| formula | case | theory | adsorbate-induced vacuum level shift relative to the adsorbate-free surface [eV] |
|---|---|---|---|
| (0001)-oriented crystalline SiO₂ (α-quartz) with 9.7 geminal surface hydroxyls per nm² | intact adsorbed AlEt3, coverage 0.70 per nm² | r2SCAN on r2SCAN+rVV10 geometries | 0.21 |